First-principles data

Sr₂AlVO₆ (strontium aluminum vanadium oxide) (No. 225) was studied in r2SCAN, where its calculated density equals 5.30 g/cm³, its energy relative to competing phases equals 78 meV per atom and its cohesion energy equals 6.01 eV atom⁻¹.

Tl₂Hg₂ZnS₄ (thallium mercury zinc sulfide) (No. 72) was studied in r2SCAN+rVV10, where its calculated density equals 7.54 g/cm³, its energy relative to competing phases equals 28 meV per atom and its cohesion energy equals 2.68 eV atom⁻¹.

Ag₃Mg₂In₃S₈ (silver magnesium indium sulfide) (No. 166) was studied in r2SCAN, where its calculated density equals 5.20 g/cm³, its energy relative to competing phases equals 51 meV per atom and its cohesion energy equals 3.48 eV atom⁻¹.

Mg₃₀CdZnO₃₂ (magnesium cadmium zinc oxide) (No. 123) was studied in HSE06, where its calculated density equals 3.90 g/cm³ and its energy relative to competing phases equals 17 meV per atom.

HfPd4Al (I4/mmm) was studied in r2SCAN, where its calculated density equals 11.49 g/cm³, its energy relative to competing phases equals 11 meV per atom, its cohesion energy equals 5.29 eV atom⁻¹ and its D(E_F) equals 0.17 per eV per atom.

antimony nitride (No. 62) was studied in r2SCAN+D4, where its calculated density equals 5.89 g/cm³.

Sc3ReN4 (Pm-3m) was studied in PBEsol, where its calculated density equals 7.46 g/cm³, its energy relative to competing phases equals 137 meV per atom and its D(E_F) equals 0.55 per eV per atom.

Within r2SCAN+rVV10, magnesium oxide is found to have a calculated density of 3.65 g/cm³, an energy relative to competing phases of -1591 meV per atom and a cohesion energy of 5.37 eV atom⁻¹. Experimentally, it has a density of 3.58 g/cm³ (periclase, 298 K) and a cohesive energy of 1000 kJ/mol (enthalpy of atomization).

the Co-Ir compound Co₃Ir (No. 194) was studied in OFR2, where its calculated density equals 13.48 g/cm³ and its D(E_F) equals 1.16 per eV per atom.

V₄S₇ (vanadium sulfide) (No. 147) was studied in r2SCAN, where its calculated density equals 3.63 g/cm³, its energy relative to competing phases equals 25 meV per atom and its cohesion energy equals 4.69 eV atom⁻¹.

Within r2SCAN, Sc2NbC2N (P-3m1) is found to have a calculated density of 5.24 g/cm³, an energy relative to competing phases of 14 meV per atom, a cohesion energy of 6.95 eV atom⁻¹ and a D(E_F) of 0.12 per eV per atom.

Within r2SCAN, CaNi₂Si₂ (calcium nickel silicide) (No. 139) is found to have a calculated density of 4.69 g/cm³, an energy relative to competing phases of -39 meV per atom, a cohesion energy of 4.80 eV atom⁻¹ and a D(E_F) of 0.54 per eV per atom.

Ti₂InO (titanium indium oxide) (No. 194) was studied in r2SCAN+rVV10, where its calculated density equals 6.67 g/cm³, its energy relative to competing phases equals 107 meV per atom, its cohesion energy equals 5.31 eV atom⁻¹ and its D(E_F) equals 0.68 per eV per atom.

Ba6 S15 Se1 V4 (No. 9) was studied in r2SCAN, where its calculated density equals 3.45 g/cm³, its energy relative to competing phases equals 15 meV per atom and its cohesion energy equals 4.67 eV atom⁻¹.

Ca2 Ge2 Li2 Se3 Sr2 Te4 (No. 166) was studied in r2SCAN+rVV10, where its calculated density equals 4.68 g/cm³, its energy relative to competing phases equals 75 meV per atom and its cohesion energy equals 3.91 eV atom⁻¹.

Within r2SCAN, Sc2SnS5 (C2/m) is found to have a calculated density of 3.33 g/cm³ and an energy relative to competing phases of 47 meV per atom.

HgPtSe (mercury platinum selenide) (No. 216) was studied in r2SCAN+rVV10, where its calculated density equals 12.45 g/cm³, its energy relative to competing phases equals 429 meV per atom, its cohesion energy equals 3.08 eV atom⁻¹ and its D(E_F) equals 0.56 per eV per atom.

Ba₃Sc₂Ir₂O₁₂ (barium scandium iridium oxide) (No. 224) was studied in r2SCAN, where its calculated density equals 6.80 g/cm³, its energy relative to competing phases equals 29 meV per atom and its cohesion energy equals 5.68 eV atom⁻¹.

Zn2InAsSe2 (P3m1) was studied in r2SCAN+rVV10, where its calculated density equals 5.41 g/cm³, its energy relative to competing phases equals 44 meV per atom and its cohesion energy equals 3.04 eV atom⁻¹.

Ag3Au2In (R32) was studied in r2SCAN, where its calculated density equals 12.81 g/cm³, its energy relative to competing phases equals 29 meV per atom, its cohesion energy equals 3.08 eV atom⁻¹ and its D(E_F) equals 0.30 per eV per atom.

LiTl₂CrF₆ (lithium thallium chromium fluoride) (No. 166) was studied in r2SCAN, where its calculated density equals 6.80 g/cm³, its energy relative to competing phases equals -17 meV per atom and its cohesion energy equals 4.14 eV atom⁻¹.

NaCr₂RhO₈ (sodium chromium rhodium oxide) (No. 12) was studied in r2SCAN+U, where its calculated density equals 3.75 g/cm³ and its energy relative to competing phases equals 13 meV per atom.

Within r2SCAN, TiZnGe (Cmcm) is found to have a calculated density of 6.54 g/cm³, an energy relative to competing phases of 121 meV per atom, a cohesion energy of 3.67 eV atom⁻¹ and a D(E_F) of 0.40 per eV per atom.

Within r2SCAN, As3 Ga3 Ir4 S6 (No. 146) is found to have a calculated density of 7.96 g/cm³ and a cohesion energy of 4.49 eV atom⁻¹.